Simulation summary

Compound & Space group & Case & Functional & Remark & Result \\
\hline
SnSi₅ & Fmm2 & - & HSE06 hybrid DFT & - & calculated max. energy gap near EF 0.687 eV; calculated occupied-unoccupied gap 0.687 eV \\
Sn₃TiO₈ & C222 & - & DFT (PBE) & - & lattice parameter along the a axis 5.610 Å; b-axis length 10.37 Å; cell parameter along the c axis 5.614 Å \\
H₂CdO₂ & - & neutral V_{O} defect in a sheet, supercell of 35 atoms & PBE0@PBE & doubtful & electron affinity χ 1.1 eV \\
CuPt-type GaAs₀.₅Sb₀.₅ & - & - & DFT (PBE) & doubtful & density of states within about 0.2 eV of the Fermi energy 0.022 states/eV per atom \\
ordered SnS₁.₅Se₀.₅ & - & ultrathin sheet & DFT (PBE) & - & ionization potential 6.3 eV \\
ordered Cd₀.₅Hg₀.₅Br₂ & C2/m & ultrathin sheet, 1L & PBEsol+D3(BJ) & - & electron affinity χ 4.9 eV \\
Ti₅Te₄ & I4/m & neutral Tiᵢ defect, supercell of 27 atoms & DFT (PBE) & - & maximum host-atom displacement 0.262 Å \\
SnCuO2 & Cm & - & rVV10 & - & cell volume per atom 15 A^3/atom \\
karrooite (magnesium dititanate) & Cmcm & (001) surface plane, 15.2-Å-thick slab & AM05 & - & ionization potential 6.1 eV \\
ordered TaAs₀.₅P₀.₅ & Pc & - & PET-OMat-S (machine-learned potential) & - & enthalpy of formation -0.7 eV per atom \\
SnIn & I-4m2 & - & DFT-LDA & - & density of states within about 0.4 eV of the Fermi energy 0.533 states/eV per atom; highest Γ-point phonon frequency of the simulation cell 138.4 cm^-1 \\
LaSi2NbO8 & I-4m2 & - & SCAN & doubtful: it includes the strain energy of another functional's geometry & enthalpy of formation -3.1 eV per atom \\